Calculated properties

formula, system, theory, remark, O K-edge XANES onset energy at σ = 0.25 Mb [eV], O K-edge absorption centroid position in the 528–548 eV window [eV], O K-edge XAS peak position (1st of 4 peaks) [eV], photon energy of O K-edge absorption peak 2 of 4 [eV], energy of the 3rd of 4 peaks in the O K-edge XAS spectrum [eV], O K-edge XANES peak energy (peak 4 of 4) [eV]
a-In-Zn-O (cation ratio In:Zn = 5:1), "O atom (neighbours In at 2.10 Å (which has 5 O), In at 2.13 Å (6 O), Zn at 2.14 Å (5 O), In at 2.18 Å (5 O)), defect-free, quenched sample 7, 1 eV broadening, energy scale calibrated to ZnO's measured peak", r2SCAN with a full core hole, such values missed their lab check; a learned potential made the glass, 531.52, 538.75, 532.9, 536.5, 539.7, 545.2